Computed values

## TaSn3SSe7 (P3m1)
HSEsol results
density of states within about 0.4 eV of the Fermi energy: 0.165 states/eV per atom

## Zr2TiC (P-6m2), B substituting for C, 1 in 8
DFT (r2SCAN) results
remark: doubtful: the average over energy may be far from the value at the Fermi level itself, and can even change the other way
density of states within about 0.4 eV of the Fermi energy: 0.765 states/eV per atom

## hexagonal aluminum silicide Al₅Si (P6̄2m), (101̄0)-oriented surface, 4.2-Å-thick slab
hybrid DFT (HSE06) results
calculated energy gap: 0.00 eV

## monoclinic yttrium scandium indium nitride YSc₂In₃N₆ (Cm), V_Sc⁰ center (site 1 of 2), calculated in a cell of 24 atoms
DFT (r2SCAN) results
avg. 1NN radial relaxation around the defect (+ outward, − inward): 0.168 angstrom
max. displacement of host atoms: 0.215 angstrom